LuRh2PtB (P4/mmm) was studied in rev-vdW-DF2, where its formation energy equals -0.83 eV per atom. monoclinic LaIn2BiS4 (P2/m, No. 10) was studied in r²SCAN+SOC, where its formation energy equals -0.98 eV per atom.